First-principles data

With r²SCAN, we obtain for Fe<sub>4</sub>CdB<sub>4</sub>Pb (space group Cmmm) (at p = 16 GPa) a density of states within about 0.2 eV of the Fermi level of 0.373 states/eV per atom, a spin polarisation near the Fermi level of -3.42 % and a largest spin moment on one atom of 1.479 μB.

Calculations on Ta<sub>3</sub>WMo<sub>3</sub> (space group R3m) (biaxial ε<sub>∥</sub> = -0.75%, (0001) plane) with PET-OMat-S (machine-learned potential) yield an energy relative to the unstrained cell of 1.823 meV/atom and a mean in-plane stress, positive in tension of -2.331 GPa.